First-principles data

PBEsol+DMFT predicts that the Ta-W-Cr compound Ta4WCr (No. 123) has a long-time d-shell moment in the paramagnet (maximum over sites) of 0.415 μB, a largest instantaneous d-shell magnetic moment of 1.924 μB and a ratio of the quasiparticle effective mass to the band mass of 1.125.

PBEsol+DMFT predicts that C2 N3 Ta2 Ti3 (No. 156) (lattice parameters set to Ta2Mo3C2N3 values) has a long-time d-shell moment in the paramagnet (maximum over sites) of 0.231 μB, a largest instantaneous d-shell magnetic moment of 1.456 μB and a ratio of the quasiparticle effective mass to the band mass of 1.176.